DFT results

second intermediate species in hydrolytic Si–N bond scission aided by H3PO4 in SiF3-NH2 (a molecular model of silicon nitride) in aqueous medium, 3 further explicit waters, etchant at 1 mol/L, associative path; at this point: adduct by ωB97M-V/SMD//B3LYP-D4 → Wiberg bond order (WBO) of the silicon–nitrogen bond to the leaving group 0.46, intrinsic atomic orbital partial charge on the central silicon atom 2.02 e, IAO-derived partial atomic charge on the N being displaced -0.78 e, Wiberg index of the Si–O bond just formed 0.71
4H-SiC [P63mc], N on C's site next to interstitial H, on the quasi-cubic site of C, net spin 1 μB at charge +1 and 0 μB at charge 0 by HSE06 (remark: one charge is never the lowest (negative U)) → (+/0) CTL above the VBM 0.47 eV, (+/0) CTL below the CBM 2.67 eV
the aqueous cleavage of the Si-O bond of Si(OSiH3)(OH)2-OSiH3 (a cluster model of SiO2) by H3PO4 with H3O⁺, 3 further explicit waters, etchant at 1 mol/L, its parts already together, associative path by LC-ωPBE-D3(BJ)/SMD//B3LYP-D4 (remark: this method missed its lab check; in ωB97M-V/SMD it lies below a neighboring minimum, so is no barrier from that side) → ΔG‡ for Si-O bond cleavage via TS3 measured from the separated reactants at 25 °C 63.6 kJ/mol
ferroelectric o-phase (Pca21) Hf0.5Zr0.5O2 (111) layer between two grounded Ru (0001) contacts, 6 cation planes thick, ordered alloy, hcp Ru strained to fit the film, abrupt single-domain model, polarization counted from cubic fluorite, polarized from bottom to top, with one added O atom just under cation plane 2 from the bottom (by its place in the cubic fluorite), one per 45 Å², neutral cell, planes counted from the interface that the polarization points away from by r2SCAN+rVV10 (remark: not checked against measurements; the defect is spread over several sites) → layer-resolved density of states at EF for cation layer 1 0.018 per eV per cation, layer-resolved density of states at EF for cation layer 2 0.00096 per eV per cation, layer-resolved density of states at EF for cation layer 3 6e-05 per eV per cation, layer-resolved density of states at EF for cation layer 4 0.00028 per eV per cation, layer-resolved density of states at EF for cation layer 5 0.0054 per eV per cation, layer-resolved density of states at EF for cation layer 6 0.11 per eV per cation
polar o-Hf0.5Zr0.5O2 with 6.25% of the cations replaced by Ti, (001) layer biaxially strained by +1%, one Hf15Zr15Ti2O64 quasirandom cell, no configurational averaging by r²SCAN (remark: not checked against measurements) → one third of the trace of the static dielectric tensor at fixed strain 27.1, ε⊥ (static, normal to the film plane, fixed strain) 28.8, average ion-clamped dielectric constant ε∞ 4.96, long-axis (a) static dielectric constant, strain-clamped 22.3, ε22^S (static) 30.3, static dielectric constant along the polar c axis at fixed strain 28.8
capture of a free electron by vapor-phase RuO2(OH)2 with dissociation to RuO2(OH)⁻ + OH by B2GP-PLYP-D3(BJ)//ωB97X-D3(BJ) (remark: not checked against measurements) → 0 K thermochemical threshold energy 0.28 eV
amorphous In-Zn oxide (In:Zn = 1:3), Zn atom (bonded to 4 O; 2.47 Å from the defect) at interstitial H (charge +1; as a hydroxyl; nearest metals Zn at 2.5 Å, Zn at 2.5 Å, Zn at 2.5 Å, Zn at 2.6 Å and Zn at 2.7 Å) by r²SCAN (remark: not checked against measurements; a learned potential made the glass; without the cell's charged background, about 0.2 eV higher per unit of positive charge; with the core hole its sign may differ) → initial-state contribution to the Zn 1s binding energy shift from the average over Zn atoms in the defect-free film -0.09 eV, initial-state ΔBE(Zn 1s) vs. the same atom without the defect -0.01 eV
the reaction MoF5(g) + 5/2 HCHO(g) → Mo(s) + 5/2 CO(g) + 5 HF(g) by rev-vdW-DF2 (remark: this method missed its lab check, putting depositions too far uphill) → E_elec(products) − E_elec(reactants) 1.66 eV, reaction free energy at 200 °C with each gas at 1 bar -0.89 eV, reaction free energy at 300 °C with each gas at 1 bar -1.40 eV, reaction free energy at 400 °C with each gas at 1 bar -1.91 eV
gas-phase ion-pair formation e⁻ + IrCp(NMe3) → Ir(NMe3)⁺ (rearranged) + Cp⁻ + e⁻ by B2GP-PLYP-D3(BJ)//ωB97X-D3(BJ) (remark: not checked against measurements) → 0 K thermochemical threshold energy 7.67 eV
Ba interstitial in carbon-doped oxide (SiCOH) with CH3:Si = 2:3, net charge +2, mean of the cells by r²SCAN (remark: not checked against measurements; the glass is a bond-switching model; a saddle is unconfirmed) → migration energy barrier to a distance of 10 Å, referenced to the lowest site 1.75 eV
pyridine adsorbed on α-cristobalite SiO2(101) with 4.9 Si-CH3 per nm², molecular adsorption, coverage 0.61 nm⁻² by r2SCAN+rVV10 → net QTAIM charge of the adsorbate 0.01 e, vacuum level shift upon adsorption -0.24 eV
H_i defect in amorphous In-Ga oxide, cation ratio In:Ga = 2:1, 180-atom supercell, sample 2 by DD-PBE0 (remark: a learned potential made the glass; not checked against measurements) → level depth EC − ε(+1/-1) with each charge at its own most stable site (charge -1 limited to the hydride form) -0.77 eV, EC − ε(+1/-1) with each charge state at its lowest-energy site -0.54 eV
romarchite (SnO), N_{i} center by r2SCAN+rVV10 → QTAIM charge of the N atom with the defect in the -1 charge state -1.58 e
a-In–Ga–Zn–O with cation ratio In:Ga:Zn = 1:1:4, O atom (bonded to 1 Ga and 2 Zn at 1.82 to 2.08 Å), pristine, quenched model 1 by LAK on r2SCAN geometries (remark: such values missed their lab check; a learned potential made the glass) → ¹⁷O C_Q 3.30 MHz
gas-phase reaction Al(CH3CH2CH2CH2)(CH3)2 → Al(C2H4)(CH3)2 + C2H5 by r2SCAN-D4//PBE0-D3(BJ) (remark: not checked against measurements) → enthalpy change for the reaction at 298 K 274.9 kJ/mol
HfSiO4 [I41/amd], interstitial Na by DD-RSH-CAM (remark: a lower state may be missing; the carriers may be the host's own; a further charge may be stable; this method missed its lab check) → sole stable charge state 1 e